Computed values

crystal & symmetry & case & method & result \\
\hline
cubic platinum dialuminide & Fm$\bar{3}$m & fluorite phase, relaxed tensile test along [111], constant confining pressure of 4 GPa, σ and ε referenced to the hydrostatically compressed crystal & r2SCAN meta-GGA & strain enthalpy (at 1% tensile strain) 0.7 meV/atom; strain enthalpy (at 2.5% tensile strain) 4.3 meV/atom; strain enthalpy (at 5% tensile strain) 16.3 meV/atom; strain enthalpy (at 7.5% tensile strain) 35.6 meV/atom; strain enthalpy (at 10% tensile strain) 60.4 meV/atom; strain enthalpy (at 12.5% tensile strain) 89.3 meV/atom \\
cubic boron monoarsenide & F$\bar{4}$3m & (111)[11$\bar{2}$] shear at a constant hydrostatic pressure of 4 GPa, other stress components relaxed, stress and strain relative to the hydrostatic state & r2SCAN meta-GGA & strain enthalpy (at 42% shear strain) 543.3 meV/atom; strain enthalpy (at 45.5% shear strain) 605.7 meV/atom; strain enthalpy (at 49% shear strain) 667.8 meV/atom; strain enthalpy (at 52.5% shear strain) 729.0 meV/atom; strain enthalpy (at 56% shear strain) 788.9 meV/atom \\
cubic zirconium(III) nitride & Fm$\bar{3}$m & uniaxial tension along [111] superimposed on a constant hydrostatic pressure of 8 GPa, other stress components relaxed, stress and strain relative to the hydrostatic state & r2SCAN meta-GGA & strain enthalpy (at 1% tensile strain) 1.2 meV/atom; strain enthalpy (at 2.5% tensile strain) 7.7 meV/atom; strain enthalpy (at 5% tensile strain) 30.6 meV/atom; strain enthalpy (at 7.5% tensile strain) 68.3 meV/atom; strain enthalpy (at 10% tensile strain) 120.7 meV/atom; strain enthalpy (at 12.5% tensile strain) 187.0 meV/atom \\